Computed values

Formula  Case  Functional  Remark  Result
H-terminated Si(001)-(2×1)  band of the rock of SiH2 bonded to two Si (the higher in wavenumber of 2 such; one mode per cell) at the reacting site before the step H* + H* → H2(g) (with one atom from each of two neighbouring top atoms that aren't dimerised (SiH-H and SiH-H); each site atom also has an outer H), 2.4 nm² cell  DFT (PBEsol)  not checked against measurements; less sure, as it couples to atoms that were held; rough, from few k-points  IR band intensity per simulation cell (sum over both field directions parallel to the surface) 0.0 km/mol
hydroxylated α-cristobalite SiO₂(101) (single silanols, 4.9 OH/nm²)  band of the bend of OH bonded to Si (the lower in wavenumber of 2 such; one mode per cell) at the reacting site after the step O-HfCl3* + NH3 → O-HfCl2(NH2)* + HCl (earlier: HfCl4 binds at O-H and loses Cl as HCl), 1.6 nm² cell  rev-vdW-DF2  not checked against measurements; the product may have lower forms; less sure, as it couples to atoms that were held  surface-normal component of the infrared intensity per cell 39 km/mol